* polar orthorhombic (Pca21) Hf0.5Zr0.5O2 with Gd on 12.5% of the cation sites and compensating vacancies on 3.12% of the O sites, biaxially strained (-2%) (111) film, one Hf14Zr14Gd4O62 special quasi-random supercell, monodomain state, direction 1 the long axis and direction 3 the polar axis, with P measured from fluorite: DFT (r2SCAN) (remark: not checked against measurements) piezoelectric constant d33,f of a clamped film (along its normal) -2.94 pm/V
* hydroxylated wurtzite ZnO(0001), with 5.6 bridging OH per nm², after adsorbing 3.7 HF per nm², reaction HF(g) → HF(surface, split or whole), 1.08 nm² cell: RPBE//r2SCAN+rVV10 (remark: not checked against measurements; a rebuilt layer, which a real surface needn't reach; the polar slab has an unscreened field) mean reaction energy (from zero up to this coverage) -1.21 eV, mean reaction energy (from 1.9 per nm² up to this coverage) -1.10 eV
* Pd2Si (P-62m), randomly placed Pd atoms on Si sites, 3.2 per 100 lattice sites, or 10% of the Si sites: r2SCAN on PBEsol geometries (remark: many defects may have changed form on relaxing) rough share of the projected density of states at the Fermi level (on Si) 11 %, rough share of the projected density of states at the Fermi level (on Pd) 89 %
* oxygen interstitial (O_i) in amorphous InGaZnO4, mean across sites, E_F at CBM, reservoir ½O2: DFT (r2SCAN) (remark: a learned potential made the glass; not checked against measurements, and a related check on crystals missed) formation energy (charge 0) 0.79 eV, formation energy (charge -2) -0.87 eV
* fluorinated (-111)-oriented surface of monoclinic-phase HfO2 with fluorine at 18.3 atoms per square nanometre, one impact of a neutral 25 eV Ar atom, incident along the normal, aimed at a point 0.1 Å from the highest Hf atom, on a line that passes 0.54 Å from F 1.8 Å above the top and 0.10 Å from Hf at the top, slab at 0 K: r2SCAN molecular dynamics (remark: not checked against measurements; one trajectory, not a mean) kinetic energy of the reflected Ar 3.50 eV, share of its energy that the reflected Ar keeps 14.0 %, exit angle of the reflected Ar (from the normal) 41 degrees, scattering angle of the reflected Ar (from its incident direction) 139 degrees
* hydrogen-doped SnO2 (space group P42/mnm) with 2.08% of the oxygen substituted (1.1×10²¹ dopant atoms/cm³), periodically repeated neutral dopants, lattice constants fixed at the undoped r2SCAN values, no SOC: HSE06 on r2SCAN geometries (remark: this method missed its lab check) rise of the absorption edge (undoped host with as many electrons in rigid bands) 1.510 eV, optical effective mass (undoped host with as many electrons in rigid bands) 0.386 m_e, unscreened plasma energy (undoped host with as many electrons in rigid bands) 2.03 eV
* atomic H adsorbed on Ni-terminated δ-Ni2Si(100) (axes b < a < c) precovered with 1.9 (EtCp) per nm², 1.57 nm² of surface per periodic cell: rev-vdW-DF2 shortest bond from adsorbate H to surface Ni 1.62 Å, shortest bond from adsorbate H to surface Si 1.70 Å
* pristine (0001) facet of α-phase Al2O3, C atom (bonded to 3 H and C; one of 4 alike) of intact adsorbed SiH2(NEt2)2, θ = 0.73 nm⁻²: r2SCAN ΔSCF on r2SCAN+rVV10 geometries (remark: not checked against measurements; partly dissociated, with a bond stretched by over 18%) core-level C 1s binding-energy shift (relative to C bonded to 3 H and C in gaseous SiH2(NEt2)2) -0.47 eV, initial-state part of the C 1s shift (relative to C bonded to 3 H and C in gaseous SiH2(NEt2)2) 0.30 eV, final-state (screening) part of the C 1s shift (relative to C bonded to 3 H and C in gaseous SiH2(NEt2)2) -0.77 eV
* niobium(III) nitride (NbN) (P-6m2), Ru_{Nb}: DFT (r2SCAN) (remark: not checked against measurements) solution energy (against bulk Ru and bulk Nb) 3.82 eV
* antipolar orthorhombic (Pbca) Hf0.5Zr0.5O2 with La on 6.25% of the cation sites, Y on 6.25% of the cation sites and compensating vacancies on 3.12% of the O sites, stress-free, one quasi-random Hf14Zr14La2Y2O62 cell: DFT-PBEsol (remark: not checked against measurements) shortest edge of the pseudocubic cell 5.064 Å, middle edge of the pseudocubic cell 5.139 Å, longest edge of the pseudocubic cell 5.260 Å
* gaseous SiMeEt⁻, doublet, anion of: ethyl(methyl)silicon: ωB97X-D3(BJ) Si-C distance (center to ligand) 1.960 Å, C-Si-C angle 95 degrees
* α-cristobalite SiO2(101) surface with 4.9 single silanol groups per nm², band of the symmetric C-H stretch of CH3 bonded to O (one mode per cell) at the reacting site after the step O-H* + Hf(MeCp)2Me(OMe) → O-Hf(MeCp)2(OMe)* + CH4, cell covering 1.6 square nanometres: DFT-PBEsol (remark: the product may have lower forms) mean length of the stretching bonds 1.105 Å
* perovskite BaZrO3, (001) film at 0% biaxial strain, space group I4/mcm, pseudocubic axes a ≤ b: PBEsol on r2SCAN+rVV10 geometries (remark: not checked against measurements; its symmetry isn't settled) mean Born effective charge of O along a -2.95 e, mean Born effective charge of O along b -2.95 e, mean Born effective charge of O along c -2.96 e
* β-trisilicon tetranitride, V_{N}–Si_{N} pair, +1 charge state, spin-1/2, at N sites with 3 and 3 Si neighbors at average distances of 1.73 and 1.74 Å respectively, near-C1 symmetry: PBEsol on HSE06 geometries net spin on all the N atoms 0.31 electrons, net spin on all the Si atoms 0.69 electrons
* aqueous conversion of [Mn(C2H2N3)(H2O)5]⁺ (octahedral, sextet, ligand bound by 1 ring N) to [Mn(C2H2N3)(H2O)4]⁺ (trigonal bipyramidal, sextet, ligand bound by 1 ring N), balanced by liquid water; ligand, in any protonation state: 1,2,4-triazole: ωB97M-V/SMD//B3LYP-D4 with no outer waters (remark: not checked against measurements) standard Gibbs energy change at 25 °C 12.2 kJ/mol
* gaseous S(O)H2⁺, doublet, cation of: dihydridooxosulfur: ωB97X-D3(BJ) S-O distance 1.489 Å, S-H distance (center to ligand) 1.363 Å, H-S-H angle 102 degrees, H-S-O angle 109 degrees
* isolated Cl atom on a single WSe2 layer: transition-state theory on PBEsol (remark: the same calculation in r2SCAN+rVV10 missed its lab check on barriers; the prefactor is assumed, and may be tenfold off; only a scale, as the barrier is under 3 kT) rate per path of hopping in the easiest direction (25 °C) 8.9e+11 s⁻¹, rate per path of hopping in the easiest direction (100 °C) 1.6e+12 s⁻¹, rate per path of hopping in the easiest direction (250 °C) 3.6e+12 s⁻¹, rate per path of hopping in the easiest direction (400 °C) 5.9e+12 s⁻¹
* N-for-Se substitution in suspended single-layer GeSe with puckered (phosphorene-like) structure: r2SCAN+rVV10 (remark: not checked against measurements) formation energy when neutral (from N2 gas and solid Se) 1.76 eV
* I atom transfer from adsorbed Al(C2H5)I2 to the Al-terminated Al3Ti(110) surface, leaving Al(C2H5)I*: rev-vdW-DF2 Al-I distance in the transition state (breaking bond) 3.31 Å, magnitude of the transition state's imaginary frequency (rigid slab) 22 cm-1, net Bader charge on the adsorbate in the transition state -1.05 e, zero-point correction to the forward barrier 0.00 eV
* sphalerite-type GaN with Zn and Ti occupying 25% and 25% of the cation sublattice, respectively, 0 GPa, Ga24Zn12Ti12N48 quasirandom supercell, single configuration: r2SCAN+rVV10 (remark: the same calculation in HSE06 missed its lab check) theoretical band gap (counting any defect levels) 1.29 eV
* amorphous oxide with a metal composition of In:Ga:Zn = 4:2:3, O atom (bonded to 1 In, 2 Ga and 1 Zn; to 2 In and 2 Ga without the defect; 3.77 Å from the defect) at interstitial H (charge -1; as a hydroxyl; nearest metals Ga at 2.4 Å, Zn at 2.6 Å, Zn at 2.8 Å, In at 2.9 Å and Ga at 3.0 Å): DFT (r2SCAN) (remark: such values missed their lab check; a learned potential made the glass; metals trap two of the electrons, and in HSE06 such forms are almost never as stable as charge +1) quadrupole coupling C_Q of ¹⁷O -3.82 MHz, field-gradient asymmetry η 0.72
* zinc-blende gallium monophosphide, Ta_{Ga}, Δμ_i = 0 for all elements, relative to the elemental phases: r2SCAN with HSE06 band edges (remark: not checked against measurements) formation energy with Fermi level in mid gap 1.95 eV, most stable charge with Fermi level in mid gap 0.00 e
* gas-phase reaction Te(iPr)2 + HF → Te(iPr)F + C3H8: r2SCAN-D4//PBE0-D3(BJ) (remark: not checked against measurements) reaction enthalpy at 298 K 1.9 kJ/mol
* gaseous AlC3Cl2H9OSi in the saturated vapor over solid Al2(OSiMe3)2Cl4, molecular crystal, space group P21/c, 2 formula units per primitive cell: rev-vdW-DF2 (remark: this method missed its lab check on differences between like compounds; melting and decomposition are ignored; this method overstates metal-organics' vapor pressures, on average over tenfold; this functional's sublimation energies depend on the pseudopotentials) mole fraction (at the temperature where the vapor pressure is 1 Torr) 2.9e-12